{"formula": "solute Co atom at the [11̄0] symmetric tilt CSL boundary Σ27(115) in fcc Cu", "case": "replacing the least crowded copper atom, one solute atom for every 1.00 nm²", "xc": "r2SCAN meta-GGA", "remark": "this method missed its lab check", "ΔE_seg (bulk Cu substitutional reference, negative = exothermic segregation) [eV]": -0.02}